Simulation summary

Crystal, Symmetry, System, Theory, Ionisation energy [eV]
orthorhombic Si2CGe (100) surface, Pmn21, 10.1-Å-thick slab, DFT-PBEsol, 4.9